Computed values

LaF2I (R-3m), neutral I vacancy, 32-atom cell by LDA => total magnetic moment per cell 1 μB, highest spin moment of any atom 0.341 μB